DFT results

[r2SCAN] Li4SrP2 (R-3m, rhombohedral): phonon free energy at 50 K = 50 meV/atom, phonon free energy at 100 K = 48 meV/atom, phonon free energy at 200 K = 37 meV/atom, phonon free energy at 298 K = 18 meV/atom, phonon free energy at 600 K = -83 meV/atom, phonon free energy at 1000 K = -274 meV/atom